DFT results

Within PBEsol on r2SCAN+rVV10 geometries, a free-standing (011) film of 8 cation layers cut from polar orthorhombic (Pca21) Hf0.5Zr0.5O2 (polar axis c, Hf and Zr in alternate planes, at -1.5% biaxial strain, bare) (remark: not checked against measurements; it may have no barrier to the lower form; only metastable) is found to have a vacuum level at the polarization's positive face minus that at its negative face of -1.86 eV.
Within transition-state theory on rev-vdW-DF2//r2SCAN+rVV10, the etch step (*Si)2(*SiF)Si• + SF4(g) → (*Si)2(*SiF)SiF + SF3(g) (the dangling bond taking F from SF4) on F/Si(100)-(2×1) with F-Si-Si-F dimers (1.18 nm² cell) (remark: r2SCAN+rVV10 missed its lab check on barriers; semilocal DFT tends to lower or remove radicals' barriers) is found to have a log10 of the rate of crossing the barrier in s⁻¹ (from the gas at 1 Torr, per free site, 25 °C) of 4.3, a log10 of the rate of crossing the barrier in s⁻¹ (from the gas at 1 Torr, per free site, 250 °C) of 3.4, a log10 of the rate of crossing the barrier in s⁻¹ (from the gas at 1 Torr, per free site, 600 °C) of 3.2, a log10 of the rate constant of crossing the barrier in s⁻¹ (from the adsorbed state, 25 °C) of 9.7, a log10 of the rate constant of crossing the barrier in s⁻¹ (from the adsorbed state, 250 °C) of 11.4 and a log10 of the rate constant of crossing the barrier in s⁻¹ (from the adsorbed state, 600 °C) of 12.3.